First-principles data

Q: What does r2SCAN+D3(BJ)-ATM give for rock-salt KF (-1% uniaxial strain parallel to [001]) (remark: doubtful)?
A: The hole effective mass m_h* harmonically averaged over directions is 2.820 m₀.

Task: estimate the revPBE result for cubic BaZrO3 in Pm-3m (remark: doubtful).
Answer: hole effective mass m_h* harmonically averaged over directions 1.258 m₀